{"formula": "LuSBr", "sg": "Pmmn", "case": "Cl substituting for S, 1 in 8", "xc": "HSE06+D3(BJ)", "remark": "doubtful: it includes the strain energy of another functional's geometry", "substitution energy [eV]": 1.45}
{"formula": "FeIr4ZnGa2", "sg": "P4/mmm", "case": "Ge substituting for Ga (site 1 of 2), 1 in 8", "xc": "r2SCAN", "substitution energy [eV]": 0.74}
{"formula": "MgZnO2", "sg": "Pmma", "case": "B substituting for Zn (site 1 of 2), 1 in 8", "xc": "PET-MAD-S 1.6 (machine-learned potential)", "substitution energy [eV]": 2.19}
{"formula": "Ba3SiO5", "sg": "I4/mcm", "case": "Rh replacing Si (Rh_{Si}), 1 out of 4", "xc": "PBEsol", "substitution energy [eV]": 9.04}
{"formula": "alpha-W2La2O9", "case": "Lu replacing W (Lu_{W}) (6-fold site), 1 out of 4", "xc": "HSE06", "remark": "doubtful", "substitution energy [eV]": 4.40}
{"formula": "In6N4PAs", "sg": "P3m1", "case": "C substituting for N (site 3 of 4), 1 in 12", "xc": "LAK", "remark": "doubtful: it includes the strain energy of another functional's geometry", "substitution energy [eV]": 2.22}
{"formula": "RbNbOBr4", "sg": "C2", "case": "Sr substituting for Rb, 1 in 4", "xc": "r2SCAN+D3(BJ)", "substitution energy [eV]": -1.71}
{"formula": "AlB2-type MgB2", "case": "Sc replacing Mg (Sc_{Mg}), 1 out of 24", "xc": "AM05", "remark": "doubtful: it includes the strain energy of another functional's geometry", "substitution energy [eV]": -2.20}
{"formula": "hexagonal W2N3", "case": "C replacing N (C_{N}) (3-fold site), 1 out of 24", "xc": "LDA", "remark": "doubtful: it includes the strain energy of another functional's geometry", "substitution energy [eV]": 2.84}
{"formula": "PtY4Se2S", "sg": "P2/m", "case": "Hf replacing Y (Hf_{Y}) (next to 2 Pt, 1 S and 3 Se), 1 out of 16", "xc": "r2SCAN", "substitution energy [eV]": 1.44}
{"formula": "Nb3N", "sg": "Pnma", "case": "Hf substituting for Nb (14-fold site), 1 in 24", "xc": "PBEsol", "substitution energy [eV]": -0.36}
{"formula": "Y8Sb3Te4", "sg": "C2/m", "case": "Bi replacing Sb (Bi_{Sb}) (site 1 of 2), 1 out of 6", "xc": "PET-OMAD-S (machine-learned potential)", "substitution energy [eV]": 0.61}